First-principles data

Ca_Na (11-fold site) in Na3As-type Na₃Sb (1/18 substitution) was studied in RPBE (remark: doubtful: it includes the strain energy of another functional's geometry), where its substitution energy equals 0.1 eV.